r2SCAN gives Ag(i) migration in TaB2 (P6/mmm) a magnetic moment of Ag (at the transition state) of 0 μB, a relaxation volume (at the transition state) of 32.2 Å³, a shortest Ag-B distance (at the transition state) of 2.16 Å and a shortest Ag-Ta distance (at the transition state) of 2.57 Å.